Simulation summary

## D024 TiPt3 (P63/mmc)
PBE results
formation energy per atom: -0.86 eV atom⁻¹